Within r2SCAN+SOC, the (001) surface of Ce-Pt-Zn compound CePtZn in Pnma (4.0 Å thick film) is found to have a near-Fermi-level density of states (DOS, window half-width ≈ 0.2 eV) of 1.394 states/eV per atom, a maximum site-projected spin moment of 1.048 Bohr magnetons and a maximum on-site orbital magnetic moment (absolute value) of 0.304 Bohr magnetons.

Within r²SCAN, the (110) surface of Ti-Ni-Al compound TiNiAl2 in P4/mmm (8.0 Å thick film) is found to have a near-Fermi-level density of states (DOS, window half-width ≈ 0.2 eV) of 0.674 states/eV per atom.

A (100) film of ScAgGa (about 9 Å thick ({11-20} on the underlying hexagonal axes)) was studied in BEEF-vdW, where its near-Fermi-level density of states (DOS, window half-width ≈ 0.2 eV) equals 0.749 states/eV per atom.

Within r2SCAN+SOC, lanthanum ruthenium iridium phosphide (LaRuIrP2) in P4/nmm is found to have a near-Fermi-level density of states (DOS, window half-width ≈ 0.2 eV) of 0.323 states/eV per atom.

The (110) surface of Ta-Au compound TaAu5 in P4/mmm (6.2 Å thick film) was studied in r²SCAN, where its near-Fermi-level density of states (DOS, window half-width ≈ 0.2 eV) equals 0.559 states/eV per atom.

The (100) surface of Ca-Mg-In compound CaMgIn in P4/nmm (17.8 Å thick film) was studied in rev-vdW-DF2 (remark: doubtful), where its near-Fermi-level density of states (DOS, window half-width ≈ 0.2 eV) equals 0.545 states/eV per atom.

Within LDA, the (11-20) surface of LaCu2P2 in P-3m1 (7.9 Å film) is found to have a near-Fermi-level density of states (DOS, window half-width ≈ 0.2 eV) of 0.501 states/eV per atom.

Within r²SCAN, HfPd2Si2 in I4/mmm is found to have a near-Fermi-level density of states (DOS, window half-width ≈ 0.2 eV) of 0.452 states/eV per atom.

the Sc-Ir-Pd compound Sc5Ir4Pd in P4/mmm was studied in r²SCAN (remark: doubtful), where its near-Fermi-level density of states (DOS, window half-width ≈ 0.2 eV) equals 0.261 states/eV per atom.

Within HSE06, a (10-10) thin film of Zr-V-Ga compound Zr6VGa2 (thickness t ≈ 13 Å (ordered-cell indices), In substitution at the outermost Ga sites) is found to have a near-Fermi-level density of states (DOS, window half-width ≈ 0.2 eV) of 0.782 states/eV per atom.

Within r²SCAN, the (100) surface of La-Zr-Ir compound LaZr2Ir2 in I4/mmm (4.5 Å thick film) is found to have a near-Fermi-level density of states (DOS, window half-width ≈ 0.2 eV) of 0.982 states/eV per atom.

Within PBEsol, the (100) surface of molybdenum manganese boride (MoMn2B4) in Immm (6.0 Å thick film) is found to have a near-Fermi-level density of states (DOS, window half-width ≈ 0.2 eV) of 0.407 states/eV per atom, a spin polarisation in the vicinity of the Fermi level of -15.96 % and a maximum site-projected spin moment of 2.504 Bohr magnetons.

Within MS-PBEl, ZrPd2In in Fm-3m is found to have a near-Fermi-level density of states (DOS, window half-width ≈ 0.2 eV) of 0.639 states/eV per atom and a ⟨vF⟩ of 4.395 10⁵ m/s.

Within optB86b-vdW, the (100) surface of calcium iridium platinum silicide (CaIrPtSi2) in P4/nmm (6.1 Å thick film) is found to have a near-Fermi-level density of states (DOS, window half-width ≈ 0.2 eV) of 0.557 states/eV per atom.

Within PBEsol+SOC, a (001) film of TaNb2 (about 10 Å thick) is found to have a near-Fermi-level density of states (DOS, window half-width ≈ 0.2 eV) of 1.075 states/eV per atom.

Within r²SCAN, the (100) surface of yttrium nickel germanide (YNiGe2) in Cmcm (8.1 Å thick film) is found to have a near-Fermi-level density of states (DOS, window half-width ≈ 0.2 eV) of 0.510 states/eV per atom.

Within r²SCAN, the V-W-Mo-Ru compound VWMoRu in F-43m is found to have a near-Fermi-level density of states (DOS, window half-width ≈ 0.2 eV) of 0.906 states/eV per atom and a ⟨vF⟩ of 3.568 10⁵ m/s.

Within HSE06, Zr6C2O(010) surface in Pnnm (11.3 Å thick film) is found to have a near-Fermi-level density of states (DOS, window half-width ≈ 0.2 eV) of 0.543 states/eV per atom.

A (110) thin film of Y-Mn-Au compound YMnAu4 (thickness of about 8 Å, with substitution of the outermost Au by Ag) was studied in AM05, where its near-Fermi-level density of states (DOS, window half-width ≈ 0.2 eV) equals 0.563 states/eV per atom and its maximum site-projected spin moment equals 4.104 Bohr magnetons.

Within r²SCAN, a (101) thin film of titanium tungsten silicide (Ti2WSi2) (approximately 11 Å thick, indexed in the unit cell of the ordered structure) is found to have a near-Fermi-level density of states (DOS, window half-width ≈ 0.2 eV) of 0.487 states/eV per atom.

Ti3Ni3GeSi2(10-10) surface in P-62m (15.8 Å thick film) was studied in r²SCAN, where its near-Fermi-level density of states (DOS, window half-width ≈ 0.2 eV) equals 0.636 states/eV per atom.

Within HSE06, the (10-10) surface of Hf3RhPd2Al3 in P-62m (6.2 Å film) is found to have a near-Fermi-level density of states (DOS, window half-width ≈ 0.2 eV) of 0.679 states/eV per atom.

The (100) surface of Sc-Pd-Ga compound ScPd7Ga2 in I4/mmm (8.0 Å thick film) was studied in vdW-DF, where its near-Fermi-level density of states (DOS, window half-width ≈ 0.2 eV) equals 0.345 states/eV per atom.

Within OFR2, copper titanium germanide (CuTiGe) in P63mc is found to have a near-Fermi-level density of states (DOS, window half-width ≈ 0.2 eV) of 0.458 states/eV per atom.